Simulation summary

rev-vdW-DF2//r²SCAN+rVV10 run on RuO₄ on clean anatase TiO₂(101), coverage 0.86 per nm², intact (remark: not checked against measurements) finished: electronic adsorption energy ΔE_ads, exothermic negative = -0.62 eV
r²SCAN with HSE06 band edges run on beta-SiC, Ni_Si (remark: this method missed its lab check) finished: upper limit of the stable charge-state range = 2 e, lowest stable charge state = -1 e
r²SCAN-D4//ωB97X-D3(BJ) run on product complex (PC) for the ligand exchange Rh(CH₂CHCH₂)₃(g) + SiH₂Cl₂(g) → Rh(CH₂CHCH₂)₂Cl(g) + SiH₂ClCH₂CHCH₂(g), singlet (remark: not checked against measurements) finished: enthalpy change from the free reactants at 298 K = -16.3 kJ/mol
r2SCAN run on hexagonal GaN, Li_Ga–Hᵢ center, net spin 1 μB at charge 0 and 0 μB at charge -1 finished: mass-weighted displacement ΔQ between charge states 0 and -1 = 0.68 amu^½ Å, maximum atomic displacement between charge states 0 and -1 = 0.06 Å
rev-vdW-DF2//r²SCAN+rVV10 run on methyl-functionalized amorphous SiO₂ (model of SiOCH) with 2.8 Si-CH₃/nm² and 1.4 OH/nm², reaction HexSH → C6H13S* + H* (by S-H scission, opening one of the surface's Si-O bonds; HexSH = hexanethiol), 1.45 nm² cell (remark: not checked against measurements; one patch of a glass that a learned potential made; the slab may have a lower form) finished: ΔE_rxn (separated reactants → adsorbed products) = 0.89 eV
rev-vdW-DF2 run on reaction TaH3(Cp)* → TaH3* + (Cp)* on N-terminated ε-TaN(10-11) (remark: this method missed its lab check; a much lower path may exist; DFT didn't follow the whole path) finished: transition-state energy relative to the adsorbed reactant = 1.83 eV
optB88-vdW//rev-vdW-DF2 run on reaction Ti(N(CH3)2)2(NH)Cl2* → Ti(N(CH3)2)2Cl2* + NH* on N/Ti-terminated TiN(100) (remark: the same calculation in rev-vdW-DF2 missed its lab check) finished: transition-state energy relative to the adsorbed reactant = 2.16 eV
r2SCAN run on melt-quenched amorphous InGaZnO₄ (quench rate 3 K/ps), In atom (bonded to 6 O; 3.70 Å from the defect) at an O vacancy holding two H (charge +2; as one H on metal and a hydroxyl; the missing O was bonded to 2 In and 1 Ga; nearest metals Ga at 1.9 Å, In at 2.0 Å, In at 2.3 Å, Ga at 3.3 Å and Zn at 3.6 Å) (remark: not checked against measurements; a learned potential made the glass; without the cell's charged background, about 0.2 eV higher per unit of positive charge; with the core hole its sign may differ) finished: In 1s binding energy shift in the initial-state approximation, relative to the In mean in the pristine film = -0.09 eV, initial-state chemical shift of the In 1s XPS binding energy from the same atom's defect-free value = -0.10 eV
r2SCAN run on wurtzite GaN co-doped with Zn (6.25% of cation sites) and Mo (2.08% of cation sites), stress-free, one quasi-random Ga44Zn3MoN48 cell, single domain (remark: not checked against measurements) finished: elastic tensor component C11 = 345 GPa, elastic tensor component C12 = 131 GPa, elastic tensor component C13 = 94 GPa, elastic tensor component C33 = 369 GPa, elastic tensor component C44 = 91 GPa
RPBE//r²SCAN+rVV10 run on otherwise H-covered Si0.5Ge0.5(001)-2×1, strained to the lattice of Si (−2.0%), reaction Ge2H6(g) → GeH3* + GeH3* (dissociative adsorption; GeH3 goes to the Si atom and GeH3 to the Ge atom) at the two atoms of one dimer (bare Si and bare Ge), 2.36 nm² cell (remark: not checked against measurements; one random arrangement of the alloy) finished: adsorption energy before reaction, E(adsorbed) − E(separated) = 0.20 eV, energy of the product at the best site found, relative to the separated reactants = -1.41 eV
r²SCAN+rVV10 run on ethylenediamine adsorbed on hydroxylated α-Al2O3(0001), with 15.3 bridging OH per nm², coverage 0.73 per nm², intact finished: shortest H···N hydrogen-bond distance (surface O-H donor) = 1.90 Å
PBE0-D4//rev-vdW-DF2 run on sublimation reaction 2 PbBr₂(s) → Pb₂Br₄(g), chain structure, space group Pnma, 4 formula units per primitive cell (remark: the same calculation in rev-vdW-DF2 missed its lab check on differences between like compounds) finished: sublimation energy at 0 K without ZPE = 244.3 kJ/mol, enthalpy change on sublimation at 298 K = 239.5 kJ/mol
PBEsol ΔSCF on r²SCAN geometries run on cubic BAs, Hᵢ–Hᵢ center, charge 0, atom: As with 1 H at 1.50 Å and 3 B at 2.04 Å, 1.5 Å from the defect (remark: such values missed their lab check) finished: binding-energy shift of the As 3d photoemission peak from its position in the defect-free material = 0.00 eV
PBEsol ΔSCF on r²SCAN+rVV10 geometries run on CoSi₂(111) without adsorbates, its outer trilayer consisting of one Co plane between two Si planes, C atom (in C2H5Al; bonded to 3 H and C) of reacted AlEt3 (split into C2H5Al (on Co and Si) and 2 × C2H5 (on Si)), coverage 0.91 per nm² (remark: not checked against measurements; other products may be lower) finished: core-level C 1s binding-energy shift (relative to C bonded to 3 H and C in gaseous AlEt3, after adding the adsorbate-free surface's work function) = -0.78 eV
transition-state theory on r²SCAN+rVV10 run on a-HfO₂ (6.7 OH/nm²), reaction GaMe3 → GaMe2* + Me* (GaMe3 = trimethylgallium), 1.19 nm² cell, gas at 10 Pa (remark: this method missed its lab check on sticking probabilities; one patch of a glass that a learned potential made; with estimated vibrations) finished: base-10 logarithm of the Arrhenius A factor for reaction from the adsorbed precursor state in s⁻¹ at 250 °C = 12.1, log10 of the rate constant from the adsorbed state in s⁻¹ at 250 °C = 5.5
r²SCAN-D4/SMD//B3LYP-D4 run on the aqueous cleavage of the Si-N bond of Si(NHSiH3)2F-NHSiH3 (a cluster model of silicon nitride) by HF2⁻ with NH4⁺, 3 further explicit waters, etchant at 1 mol/L, its parts already together, associative path (remark: this method missed its lab check) finished: G_rel of the reactant complex (RC) at 25 °C, with the infinitely separated reactants set to zero = 25.8 kJ/mol, free energy of the Si–F bond-forming transition state TS1 relative to the isolated reactants at 25 °C = 40.1 kJ/mol, relative free energy ΔG of the adduct IM1 at 25 °C (separated reactants taken as zero) = 11.3 kJ/mol, Gibbs free energy change from the isolated reactants to the second transition state (involving 2 H transfers) at 25 °C = 16.9 kJ/mol, Gibbs free energy change from the separated reactants to the second intermediate, an adduct, at 25 °C = -5.0 kJ/mol, ΔG(separated reactants → Si-N cleavage TS3) at 25 °C = 15.1 kJ/mol